Simulation summary

Task: estimate the OFR2 result for hafnium at the yttrium position (HfY) (8-fold site) in Y₅Ge₃ (P6₃/mcm, No. 193) (1 of 20 replaced) (remark: doubtful: it includes the strain energy of another functional's geometry).
Answer: substitution energy 0.78 eV

Q: What does r2SCAN+SOC give for TiRhPtZn (I4̄m2, No. 119)?
A: The density of states within about 0.2 eV of the Fermi level is 0.333 states/eV per atom and the mean Fermi velocity is 5.985 10⁵ m/s.

Task: estimate the r2SCAN result for zinc at the cadmium position (ZnCd) in wurtzite CdSe (P6₃mc, No. 186) (1 of 18 replaced).
Answer: lattice constant a 4.320 Å, lattice constant c 7.051 Å, mean distance from the doped site to its 4 nearest neighbours 2.484 Å and change in volume per atom -1.292 %

Task: estimate the HSE06 result for CdSn3Te4 (P4/mmm).
Answer: density of states within about 0.4 eV of the Fermi level 0.152 states/eV per atom

Task: estimate the HSE12s+SOC result for HfSnGe₂O₈ (Imm2, No. 44).
Answer: calculated widest gap near the Fermi level 3.901 eV and calculated gap between filled and empty levels 3.901 eV

Task: estimate the r2SCAN result for YAuSi(112̄0) surface (P6̄m2, No. 187) (thickness t = 8.5 Å).
Answer: work function 3.95 eV

Q: What does LDA give for Sr₃Cr₂O₈(100) surface (C2, No. 5) (thickness t = 12.9 Å)?
A: The calculated band gap is 0.00 eV.

Q: What does r2SCAN+rVV10 give for PtRhNiAl3 (I4/mmm)?
A: The volume is 13.0 Å³/atom.

Q: What does r2SCAN give for Zr₆Ga₂Al (P6̄2m, No. 189)?
A: The energy of formation is -0.44 eV/atom.

Task: estimate the PBEsol+DMFT result for oxygen at the chlorine position (OCl) in RbRuCl₆ (R3̄m, No. 166) (1 of 24 replaced).
Answer: largest lasting moment of a d shell in the paramagnet 2.382 μB and largest instantaneous moment of a d shell 2.716 μB

Q: What does r2SCAN give for PtCoRh₃Ni₃ (Pmm2, No. 25)?
A: The density of states within about 0.4 eV of the Fermi level is 1.053 states/eV per atom, the spin polarisation near the Fermi level is -45.94 %, the largest spin moment on one atom is 2.185 μB and the energy of mixing from PtCo4Ni3 and PtRh4Ni3 in the Pmm2 structure is -7.161 meV/atom.

Task: estimate the HSE06 result for Cd4ZnS3Se2 (Cm).
Answer: shortest distance between two atoms 2.356 Å

Task: estimate the r2SCAN result for Cs₂TeCl₄I₂ (I4/m, No. 87).
Answer: lattice constant a 8.038 Å and lattice constant c 10.53 Å

Q: What does rev-vdW-DF2 give for Na4BrCl3 (Pm-3m)?
A: The volume is 23.1 Å³/atom.

Q: What does r2SCAN give for AgCuFe2O4 (P-6m2)?
A: The largest spin moment on one atom is 4.053 μB.

Q: What does r2SCAN give for La₆HfSc₂ (Immm, No. 71)?
A: The density of states within about 0.4 eV of the Fermi level is 1.467 states/eV per atom and the energy of mixing from La2Sc and La2Hf in the Immm structure is 0.648 meV/atom.

Task: estimate the PBEsol result for a neutral carbon-on-nitrogen antisite (CN) in Sc₄CN (P2/m, No. 10) (24-atom supercell).
Answer: mean outward shift of the defect site's first shell of neighbours 0.022 Å and largest shift of a host atom 0.026 Å

Q: What does r2SCAN+SOC give for ScCuSe₂(112̄0) surface (P3m1, No. 156) (thickness t = 3.9 Å)?
A: The electron affinity is 3.78 eV.

Task: estimate the r2SCAN+D3(BJ) result for Zr₅TaZn₄(110) surface (P4/mmm, No. 123) (thickness t = 4.7 Å).
Answer: surface energy 2.07 J/m2

Task: estimate the HSE06 result for ordered CuCNSe₀.₅S₀.₅ (Pm, No. 6).
Answer: mean electron mass 0.49 m_e

Task: estimate the OFR2 result for a neutral vacancy on the silver sublattice (VAg) (site 3 of 4) in Ag₃Al (P4/mmm, No. 123) (32-atom cell, Al-rich growth conditions) (remark: doubtful: it includes the strain energy of another functional's geometry).
Answer: defect formation energy 0.70 eV

Task: estimate the r2SCAN+D3(BJ) result for half-Heusler LiZnAs(110) surface (thickness t = 4.2 Å).
Answer: electron affinity 2.44 eV

Task: estimate the PBEsol+DMFT result for an isolated sheet of Nb₃VTe₈ (R3̄m, No. 166) (thickness of 2 layers) (remark: not the ground state).
Answer: calculated band gap 0.00 eV

Task: estimate the vdW-DF-cx result for the (010) surface of SrZrSe3 (Pnma) (3.9 Å film).
Answer: electron affinity 4.40 eV

Task: estimate the MACE-MPA-0 (machine-learned potential) result for Ag₂Cr₂SnS₆ (C2/m, No. 12).
Answer: volume 22.7 Å³/atom

Task: estimate the HSE06 result for a (110)-oriented slab of Ti₂CO (about 8 Å thick, with nickel in place of the outermost titanium).
Answer: density of states within about 0.2 eV of the Fermi level 0.242 states/eV per atom

Q: What does PBEsol give for La₃Sb₂S(101̄0) surface (P3̄m1, No. 164) (thickness t = 11.5 Å)?
A: The surface energy is 1.34 J/m2.

Task: estimate the TM result for silver at the copper position (AgCu) in Pt₇Cu₂ (P3̄1m, No. 162) (1 of 6 replaced) (remark: doubtful: it includes the strain energy of another functional's geometry).
Answer: substitution energy 0.51 eV

Task: estimate the PBEsol result for ruthenium at the aluminum position (RuAl) in 3C-AlN (6.25% Ru doping).
Answer: lattice constant a 4.396 Å, mean distance from the doped site to its 4 nearest neighbours 2.007 Å and change in volume per atom 1.241 %

Q: What does r2SCAN+D3(BJ)-ATM give for a neutral gallium-on-platinum antisite (GaPt) (site 3 of 4) in Hf₂Pt₉Ga (P4/mmm, No. 123) (24-atom supercell)?
A: The density of states within about 0.4 eV of the Fermi level is 0.295 states/eV per atom.

Task: estimate the HSE06 result for the (001) surface plane of tolovkite (IrSbS) (P2₁3, No. 198) (thickness t = 6.0 Å).
Answer: electron affinity 4.29 eV

Task: estimate the r2SCAN result for La3PdAl3Si2 (P31m).
Answer: lattice constant a 7.225 Å and lattice constant c 4.446 Å